With r2SCAN+U, we obtain for ZnNi4O8 [P6_3mc] a maximum atomic magnetic moment μ_max of 1.52 μB, a magnetic polarization J of 0.19 T and an E(lowest non-FM order) − E(FM) of 7.1 meV per magnetic atom.
With r2SCAN+rVV10, we obtain for TlSbSe2 [C2/c] a density of 6.77 g cm⁻³, an energy relative to competing phases of 21 meV/atom and an atomisation energy per atom of 3.01 eV per atom.
Calculations on TiV2O7 [C2/c] with Meep, on r2SCAN+U with the gap of HSE06 yield a wire-grid PER at 248 nm of 43.2 dB and a wire-grid transmission for the passed polarisation at 248 nm of 41 %.
Calculations on NiCrO2 [P2_1/m] with r²SCAN yield a density of 5.46 g cm⁻³, an energy relative to competing phases of 107 meV/atom, an atomisation energy per atom of 5.16 eV per atom and a Fermi-level density of states of 0.03 per eV per atom.
With HSE, we obtain for hafnium tungstate [C2/c] a calculated Eg^dir of 4.47 eV, a density of 6.37 g cm⁻³ and an energy relative to competing phases of 21 meV/atom.
With r²SCAN, we obtain for BeB2O4 [I-4] (temperature: 300) a lattice contribution to the c-axis thermal conductivity at 300 K from Boltzmann transport theory at the r2SCAN level of 175.13 W/m-K.
Calculations on Al5Se8 [R-3m] with r2SCAN+rVV10 yield a bulk modulus B of 71 GPa.
Calculations on TlTiS2 [P6_3/mmc] (start: r²SCAN) with G0W0@r2SCAN yield a hot-electron lifetime at 2 eV (G0W0) of 2.0 fs, an electron inelastic mean free path λ at 2 eV in the G0W0 approximation of 0.8 nm, a G0W0 hole lifetime at 2 eV of 9.0 fs, a hole λ_inel (2 eV, G₀W₀) of 3.7 nm and an electron inelastic mean free path λ at 5 eV in the G0W0 approximation of 0.8 nm.
Calculations on Cu2HgSiTe3S [Cm] with perturbation theory (r2SCAN) yield a high-frequency dielectric constant used as input to AMSET of 12.2.
With r²SCAN, we obtain for the (010) SiPO3N surface [P1] (remark: may be polar) a γ_surf of 1.76 J m⁻².
With r²SCAN, we obtain for CePd6O8 [Immm] a r2SCAN-BTE κl ∥ a at 300 K of 13.72 W/m-K, a component of the lattice thermal conductivity tensor along b at 300 K (DFT-r2SCAN, BTE) of 24.76 W/m-K, a lattice contribution to the c-axis thermal conductivity at 300 K from Boltzmann transport theory at the r2SCAN level of 19.41 W/m-K, a Λ at κ_cum/κL = 0.5 (r2SCAN phonon BTE, 300 K) of 67.3 nm, an average LTC at 300 K excluding isotope scattering, from r2SCAN Boltzmann transport calculations of 20.12 W/m-K and a four-phonon contribution to the total scattering rate of heat-carrying phonons at 300 K (BTE, r2SCAN) of 4.3 %.
With r²SCAN, we obtain for MgPdSn [F-43m] a net magnetic moment μ of 0.00 μB/atom.
With r²SCAN, we obtain for B2O3NH3 [R3] a net magnetic moment μ of 0.00 μB/atom.
Calculations on Be2Al2CSe2S [Pmm2] with r²SCAN yield a cell volume per atom of 16.1 Å³/atom.
With r2SCAN+rVV10, we obtain for ordered AgInTe1.5S0.5 [C2] a calculated EP at the smallest direct gap of 2.71 eV.
With r2SCAN's bands fitted to HSE06's (with spin-orbit coupling), we obtain for Ag3Cu5O4 [C2/m] (temperature: 600, bands: hse06, carriers: electrons, doping: 19) an electronic band gap used (HSE06 hybrid functional, spin-orbit effects included) of 1.67 eV.